DFT results

## silicon(IV) oxide (C2, monoclinic), +1.5% biaxial strain parallel to (001)
DFT-PBE results
E_strain: 2.650 meV/atom
average in-plane stress (σxx + σyy)/2 (tensile > 0): 1.800 GPa